Calculated properties

r2SCAN+rVV10 predicts that K2Na3At5 in C2/m has an electrons per atom (filled shells, K 3p) of 6.0, a band centre from the valence band top (filled shells, K 3p) of -13.06 eV, an electrons per atom (filled shells, At 6p) of 5.7 and a band centre from the valence band top (filled shells, At 6p) of -1.00 eV.

r2SCAN gives Ca3Pt3Tl2Pb in Amm2, #38 a states at Fermi level with spin-orbit coupling of 0.43 per eV per atom.

r2SCAN predicts that Cu2Au4AlSb in R-3m has a field gradient Vzz (Cu) of 1.59 ×10²¹ V/m², a field gradient's asymmetry (Cu) of 0.00, a quadrupole coupling size (Cu) of 8.45 MHz, a highest NQR line (Cu) of 4.22 MHz, a field gradient Vzz (Al) of 0.28 ×10²¹ V/m² and a field gradient's asymmetry (Al) of 0.00.

r2SCAN gives Ba3Al4O9 in P-1, #2 a shear modulus of 32.5 GPa, a Young's modulus of 86.4 GPa, a Poisson ratio of 0.33, a density of 4.34 g/cm³, a hydrostatic bulk modulus of 83.1 GPa and a universal anisotropy index of 0.59.

r2SCAN predicts that Mg2RhGa3 in P6_3/mmc, #194 has a mean Bader charge (Mg) of 1.60 e, a mean Bader charge (Rh) of -1.71 e and a mean Bader charge (Ga) of -0.49 e.

r2SCAN gives MnPd8Ga2 in C2/m, #12 an electrons per atom (filled shells, Ga 4p) of 2.0 and a band centre from the Fermi level (filled shells, Ga 4p) of -3.95 eV.

r2SCAN predicts that La2Rh3Al5 in Ibam, #72 (remark: metallic, and in good metals electrons carry most of the heat) has a bulk over shear modulus of 2.81, a longitudinal sound speed of 5.05 km/s, a transverse sound speed of 2.48 km/s, a mean sound speed of 2.78 km/s, a Debye temperature of 310 K and a minimum lattice thermal conductivity of 0.78 W/(m K).

r2SCAN predicts that Ti5VSe10 in P-1, #2 has a largest spin moment within a sphere of 2.21 μB.

r2SCAN predicts that CaNi3Ge2 in P6/mmm, #191 has an absorption of a small sphere in water (400 to 700 nm) of 23 μm²/μm³ and an absorption of a small sphere in water (700 to 1350 nm) of 6.9 μm²/μm³.

r2SCAN predicts that Y4Au2In5 in P2/m has a colour CIELAB (L*) of 78, a colour CIELAB (a*) of 0.00, a colour CIELAB (b*) of 3 and a colour CIELAB (C*) of 3.

r2SCAN gives Ir2CrGa in I4/mmm, #139 a nearest neighbours (Ir–Cr) of 2.63 Å and a nearest neighbours (Ir–Ga) of 2.63 Å.

HSE06 predicts that C15H8ClNO2 in P-1, #2 has a calculated band gap of 3.3 eV.